DFT results

## O vacancy with 2 added H atoms near the amorphous HfO2/amorphous InGa3Zn2O8 interface, 1.4 Å into the amorphous InGa3Zn2O8 from interface 1
HISS results
remark: one site in one model; includes a wider rearrangement of the stack; the passivant doesn't stay bonded at the defect; not checked against measurements
binding energy (positive if bound) relative to 2 free H atoms (charge 0 before and after): 4.13 eV
binding energy (positive if bound) relative to 2 free H atoms (Fermi level at the CBM of amorphous InGa3Zn2O8): 5.85 eV

## O vacancy with 2 added H atoms near the amorphous HfO2/amorphous In2O3 interface, 1.0 Å into the amorphous HfO2 from interface 1
HISS results
remark: one site in one model; a lower structure may be missing; the passivant doesn't stay bonded at the defect; not checked against measurements
binding energy (positive if bound) relative to 2 free H atoms (Fermi level at the VBM of amorphous In2O3): 11.54 eV
binding energy (positive if bound) relative to 2 free H atoms (Fermi level at mid-gap of amorphous In2O3): 8.58 eV
binding energy (positive if bound) relative to 2 free H atoms (Fermi level at the CBM of amorphous In2O3): 5.62 eV

## O vacancy with 2 added H atoms near the amorphous Al2O3/amorphous InGaZn4O7 interface, 0.7 Å into the amorphous Al2O3 from interface 1
HISS results
remark: one site in one model; includes a wider rearrangement of the stack; a lower structure may be missing; not checked against measurements
binding energy (positive if bound) relative to 2 free H atoms (charge +2 before and after): 5.00 eV
binding energy (positive if bound) relative to 2 free H atoms (Fermi level at the CBM of amorphous InGaZn4O7): 5.00 eV

## O vacancy with 2 added H atoms near the amorphous Al2O3/amorphous InGaZnO4 interface, 1.6 Å into the amorphous InGaZnO4 from interface 2
r²SCAN results
remark: one site in one model; includes a wider rearrangement of the stack; the passivant doesn't stay bonded at the defect; not checked against measurements
binding energy (positive if bound) relative to 2 free H atoms (charge +1 before and after): 3.84 eV

## Si vacancy with added 2 H near the interface of SiO2 on 4H-SiC(11-20), 2.3 Å into the 4H-SiC from interface 1
r²SCAN results
remark: one site in one model; the defect moves or rebonds away from this site; a broken-symmetry spin state; not checked against measurements
binding energy (positive if bound) relative to 2 free H atoms (charge 0 before and after): 7.41 eV
binding energy (positive if bound) relative to 2 free H atoms (Fermi level at the VBM of 4H-SiC): 5.18 eV

## O vacancy with 2 added H atoms near the amorphous HfO2/amorphous InGaZn4O7 interface, 0.6 Å into the amorphous InGaZn4O7 from interface 1
r²SCAN results
remark: one site in one model; a nearby site is lower; a lower state of another sort isn't counted; includes a wider rearrangement of the stack; a lower structure may be missing; not checked against measurements
binding energy (positive if bound) relative to 2 free H atoms (charge +2 before and after): 5.40 eV
binding energy (positive if bound) relative to 2 free H atoms (Fermi level at the CBM of amorphous InGaZn4O7): 5.40 eV

## O vacancy with 2 added H atoms near the amorphous Al2O3/amorphous In3GaZn2O8 interface, 0.4 Å into the amorphous In3GaZn2O8 from interface 1
HISS results
remark: one site in one model; not checked against measurements
binding energy (positive if bound) relative to 2 free H atoms (charge 0 before and after): 5.16 eV

## near-interfacial (V_O + 2 H) defect in the a-Al2O3/bixbyite In2O3(001) heterostructure, 4.7 Å into the bixbyite In2O3 from interface 1
HISS results
remark: one site in one model; the passivant doesn't stay bonded at the defect; not checked against measurements
binding energy (positive if bound) relative to 2 free H atoms (Fermi level at the VBM of bixbyite In2O3): 10.31 eV
binding energy (positive if bound) relative to 2 free H atoms (Fermi level at mid-gap of bixbyite In2O3): 6.76 eV

## an O vacancy with added 2 H near the interface of amorphous HfO2 on amorphous InGaZnO4, 6.3 Å into the amorphous InGaZnO4 from interface 1
HSE results
remark: one site in one model; includes a wider rearrangement of the stack; the passivant doesn't stay bonded at the defect; not checked against measurements
binding energy (positive if bound) relative to 2 free H atoms (Fermi level at the CBM of amorphous InGaZnO4): 5.27 eV

## O vacancy with 2 added H atoms near the amorphous SiO2/amorphous InGaZnO4 interface, 0.3 Å into the amorphous SiO2 from interface 1
HISS results
remark: one site in one model; not checked against measurements
binding energy (positive if bound) relative to 2 free H atoms (charge +1 before and after): 3.55 eV
binding energy (positive if bound) relative to 2 free H atoms (charge 0 before and after): 5.32 eV
binding energy (positive if bound) relative to 2 free H atoms (Fermi level at the CBM of amorphous InGaZnO4): 6.04 eV

## In vacancy with 2 added H atoms near the amorphous HfO2/amorphous In3GaZn2O8 interface, 3.2 Å into the amorphous In3GaZn2O8 from interface 1
r²SCAN results
remark: one site in one model; includes a wider rearrangement of the stack; the passivant doesn't stay bonded at the defect; not checked against measurements
binding energy (positive if bound) relative to 2 free H atoms (charge +1 before and after): 8.39 eV

## O vacancy with added 2 H near the interface of amorphous HfO2 on monolayer WSe2, 2.0 Å into the amorphous HfO2 from interface 1
r²SCAN+rVV10 results
remark: one site in one model; the defect moves or rebonds away from this site; includes a wider rearrangement of the stack; a lower structure may be missing; not checked against measurements
binding energy (positive if bound) relative to 2 free H atoms (charge +2 before and after): 5.24 eV
binding energy (positive if bound) relative to 2 free H atoms (Fermi level at mid-gap of monolayer WSe2): 5.24 eV
binding energy (positive if bound) relative to 2 free H atoms (Fermi level at the CBM of monolayer WSe2): 6.33 eV

## O vacancy with 2 added H atoms near the amorphous Al2O3/amorphous InGa3Zn2O8 interface, 1.2 Å into the amorphous Al2O3 from interface 1
HSE results
remark: one site in one model; a nearby site is lower; a lower state of another sort isn't counted; includes a wider rearrangement of the stack; a lower structure may be missing; not checked against measurements
binding energy (positive if bound) relative to 2 free H atoms (charge +2 before and after): 5.22 eV
binding energy (positive if bound) relative to 2 free H atoms (Fermi level at the CBM of amorphous InGa3Zn2O8): 5.22 eV